Calculated properties

Calculations on tetrakis(dimethylamido)hafnium adsorbed on a full inhibitor layer of hexafluoroacetylacetone (enol) (bound by Hhfac → C5HO2F6* + ½ H2; 2.5 per nm²), less one molecule per cell, on Ru(0001) (clean surface) (1.57 nm² cell, gas at 10 Pa) with transition-state theory on rev-vdW-DF2//r²SCAN+rVV10 (remark: not checked against measurements; with estimated vibrations) yield a lg θeq for molecular adsorption at 250 °C, with no reactions considered of -5.6.
Calculations on the point defect V_Zn in InGaZnO4 (IGZO) (space group #10) (Ga and Zn ordered in rows, charge -1, spin 1/2, about Cs symmetry, nucleus: In with 6 O at 2.13 to 2.21 Å, 2.2 Å from the atom with the most spin) with DD-PBE0 on HSE06 geometries (remark: this charge is never the stable one; the isotropic part lacks core polarization) yield an isotropic hyperfine coupling constant a_iso for ¹¹⁵In of -135 MHz and an axial hyperfine parameter b for indium-115 (with A∥ = a + 2b) of -0.73 MHz.
With PBEsol + Landauer transport, we obtain for the (101) symmetric tilt grain boundary about the [010] axis in θ-CuAl2, with Ag replacing Cu (4.34 solute atoms per nm²) (remark: the same calculation in r2SCAN missed its lab check on pure metals' clean boundaries; a lower structure of the clean boundary exists; the solute changed the boundary's structure; may not be converged) a solute-induced increase in specific grain boundary resistance of 0.138 fΩ m², a resistance-area product of 0.776 fΩ m², a mean electron reflection probability of 44.0 % and a ballistic Landauer conductance per unit area of 0.5666 ×10¹⁵ S/m².
With a collision-limit estimate on ωB97M(2)//PBE0-D3(BJ), we obtain for the gas-phase reaction NbF2 → NbF + F (remark: not checked against measurements) a common logarithm of an upper bound on the high-pressure-limit rate constant in s⁻¹ at 200 °C of -55.6, a common logarithm of an upper bound on the high-pressure-limit rate constant in s⁻¹ at 300 °C of -43.0 and a common logarithm of an upper bound on the high-pressure-limit rate constant in s⁻¹ at 400 °C of -34.2.
With transition-state theory with Eckart tunneling on CCSD(T)//ωB97X-D3(BJ) (ωB97X-V for some structures), we obtain for gas-phase silyl group transfer between WOCl4 and SiH2Cl2 producing WO(SiHCl2)Cl3 and HCl (remark: not checked against measurements; its basis overbinds saddles with such heavy atoms, so the barrier is probably too low) a log10 rate constant (cm3 molecule-1 s-1, 100 °C, high-P limit) of -34.2, a log10 rate constant (cm3 molecule-1 s-1, 200 °C, high-P limit) of -30.0, a log10 rate constant (cm3 molecule-1 s-1, 300 °C, high-P limit) of -27.3 and a log10 rate constant (cm3 molecule-1 s-1, 400 °C, high-P limit) of -25.3.
With CCSD(T)//ωB97X-D3(BJ), we obtain for the Mg(OH)⁺ + H + 2e⁻ channel in electron ionization of gaseous MgH(OH) (remark: not checked against measurements) a thermochemical threshold Eth(0 K) of 10.35 eV.
With PBE0-D3(BJ)//ωB97X-D3(BJ), we obtain for the gas-phase dissociative electron attachment e⁻ + TaF4(NHtBu) → TaF3(NHtBu) + F⁻ (remark: not checked against measurements) a thermochemical threshold Eth(0 K) of 2.79 eV.
With transition-state theory on optB88-vdW//r²SCAN+rVV10, we obtain for the reaction RuO4 → RuO3* + O* at a full inhibitor layer of 2,2,6,6-tetramethyl-3,5-heptanedione (enol) (bound by Hthd → C11H19O2* + ½ H2; 1.3 per nm²), less one molecule per cell, on Cu(111) (clean surface) (1.48 nm² cell, gas at 10 Pa) (remark: not checked against measurements; the inhibitors move aside, over an unknown barrier; the product can fall back, so it assumes a further step that takes 1 s; with estimated vibrations) a log10 of the net rate per site in s⁻¹ at 150 °C, ignoring competing reactions of -7.3, a log10 of the net rate per site in s⁻¹ at 250 °C, ignoring competing reactions of -5.8 and a log10 of the net rate per site in s⁻¹ at 350 °C, ignoring competing reactions of -4.7.
Calculations on interstitial H in Pd (space group Fm-3m) (most stable site, H taken from H2 gas) with PBEsol on rescaled r²SCAN geometries (remark: run without spin, though r2SCAN would give the crystal moments) yield a solution energy E_sol excluding zero-point energy of -0.34 eV and a solution energy including r2SCAN zero-point energy of -0.42 eV.
Calculations on the reaction GeH4(g) → GeH3* + H* (dissociative adsorption) at the two atoms of the upper terrace's last dimer (bare Si and bare Si) on 2×1-reconstructed Si(001) with rebonded SB steps, otherwise H-terminated (4.73 nm² cell) with HSE06-D3(BJ)//r²SCAN+rVV10 with a ωB97M-V cluster correction (remark: r2SCAN+rVV10 missed its lab check on barriers) yield a surface reaction barrier from the adsorbed reactant, E_act of 0.32 eV, an ETS − E(separated reactants) of 0.07 eV, a reverse activation barrier Ea(rev) of 2.57 eV and an overall reaction barrier, maximum energy rise from any state to a subsequent state of 0.32 eV.
With r2SCAN, we obtain for interstitial Al in wurtzite AlN (space group P63mc) (charge +1, atom: Al with 3 N at 1.82 to 1.91 Å and 6 Al at 2.36 to 2.49 Å, part of the defect) a ground-state Bader charge of Al of 0.97 e and a Δq_Bader(Al) relative to the pristine bulk of -1.43 e.
With HISS, we obtain for an O vacancy in amorphous In-Ga oxide (In:Ga = 1:2) (180-atom sample no. 5, Fermi level at the conduction band minimum, against ½O2) (remark: a learned potential made the glass; not checked against measurements) a ΔEf of the most stable configuration among the sites, q = +2 of 3.44 eV and a ΔEf of the most stable configuration among the sites, q = 0 of 3.14 eV.